1. tetragonal CrMn3Ir12 (space group P4/mmm): r²SCAN saturation magnetic polarisation Js 0.20 T, DOS spin polarization at EF 21 %
2. monoclinic RbKSi2O5 (space group P2_1/c): r²SCAN Si–O nearest-neighbor distance 1.57 angstrom, K–O nearest-neighbor distance 2.59 angstrom, Rb–O nearest-neighbor distance 2.91 angstrom
3. orthorhombic BaYAgSe3 (space group Cmcm): r²SCAN+rVV10 dE_g/dP -31.2 meV/GPa, computed hydrostatic deformation potential of the gap (dE_g/dlnV) 1.57 eV, computed logarithmic volume derivative of the minimum direct bandgap 0.48 eV, bulk modulus (K) 50.4 GPa
4. ScHf2Ni4Ge4 (space group Immm): r²SCAN volume-normalized absorption cross section of a small nanosphere in water (400–700 nm) 12 μm²/μm³, volume-normalized absorption cross section of a small nanosphere in water (700–1350 nm) 4.1 μm²/μm³
5. hexagonal YSc5Al3 (space group P6_3/mcm): r²SCAN Drude plasma frequency 2.52 eV, Fermi-surface rms average of vF 2.36 ×10⁵ m/s, ρ0 × λ 20.0 ×10⁻¹⁶ Ω m², minimum plasma frequency 2.18 eV, maximum plasma frequency 3.09 eV, resistivity × MFP along the best axis 13.6 ×10⁻¹⁶ Ω m²
6. orthorhombic La3Ni3Al (space group Cmcm): r²SCAN La 5d PDOS at EF (states/eV/La atom) 0.90, La 4f PDOS at EF (states/eV/La atom) 0.086, Ni 3d PDOS at EF (states/eV/Ni atom) 0.44, Al 3p PDOS at EF (states/eV/Al atom) 0.70
7. monoclinic Ba5SnS6 (space group C2/m): r²SCAN+rVV10 hole effective mass mh* at 35° from [001] 1.0 m_0, hole effective mass at 35 degrees from the direction perpendicular to the bc plane 4.2 m_0, mh* (∥ b) 29 m_0
8. Ba5SrAu3 (space group P2/m): r²SCAN electronic DOS at the Fermi energy 0.76 per eV per atom